First-principles data

| Crystal | Case | Theory | Remark | Result |
|---|---|---|---|---|
| amorphous InGaZnO4 of low density (4.75 g/cm³) | 24 Ga atoms, defect-free, quenched sample 7 | r²SCAN | not checked against measurements; a learned potential made the glass | mean initial-state ΔEB(Ga 1s) for the 18 sites with Ga–O coordination number 4 (zero at the mean of all Ga sites) -0.02 eV; mean initial-state ΔEB(Ga 1s) for the 6 sites with Ga–O coordination number 5 (zero at the mean of all Ga sites) 0.06 eV |
| amorphous In-Ga-O with In:Ga = 1:1 | 36 Ga atoms, quenched sample no. 3, free of defects | r²SCAN | not checked against measurements; a learned potential made the glass | mean initial-state ΔEB(Ga 1s) for the 23 sites with Ga–O coordination number 4 (zero at the mean of all Ga sites) 0.03 eV; mean initial-state ΔEB(Ga 1s) for the 11 sites with Ga–O coordination number 5 (zero at the mean of all Ga sites) -0.04 eV |